Calculated properties

Formula  Symmetry  System  Functional  Remark  Result
(110) W2MoGe3Si3 surface  I4mm, no. 107  4.6 Å thin film  HSE06  -  DOS near E_F (about ±0.2 eV) 0.515 states/eV per atom
RuIr6Ga  P4/mmm, no. 123  -  r2SCAN  -  unit-cell parameter a 3.832 Å; unit-cell parameter c 7.688 Å
La2MnIr3  R-3m  neutral Ir vacancy, 24-atom cell, from the pure elements  r2SCAN  -  E_form 2.31 eV
Zn2TaNb3N8  R-3m, no. 166  -  LDA  doubtful: the cell and its end members may not have kept one structure  mixing energy relative to ZnTa2N4 and ZnNb2N4 in the Fd-3m structure 0.619 meV atom⁻¹
CoNi2Pt2Pd  I-4m2, no. 119  -  PET-OMat-S (machine-learned potential)  -  θ_D from elastic constants 327.9 K
(10-10) MnCu4In surface  P63mc, no. 186  12.7 Å thin film  optPBE-vdW  -  magnetic moment per atom 0.66 Bohr magnetons per atom
V2Se3  P-1  (010) surface, 13.2 Å film  HSEsol  not the ground state  magnetic moment per atom 0.80 Bohr magnetons per atom
Sn3Br2I4  P-3m1  -  r2SCAN+rVV10  -  calculated largest energy gap near the Fermi level 1.867 eV; calculated occupied-unoccupied gap 1.867 eV
HfSi2C3  P3m1, no. 156  aluminum-for-silicon substitution (Al_Si) (site 4 of 4), Al doping level: 25%  HSE12s  -  calculated occupied-unoccupied gap 0.000 eV
(10-10) Sr2CaAg3 surface  P-3m1, no. 164  13.9 Å thin film  SOGGA  -  calculated band gap E_g 0.00 eV
Zr2SeTe3  Pm, no. 6  -  rev-vdW-DF2  -  DOS near E_F (about ±0.2 eV) 0.261 states/eV per atom
CdI2  P-3m1, no. 164  2D slab, number of layers: 1  PBEsol+D3(BJ)  -  ionization potential 6.36 eV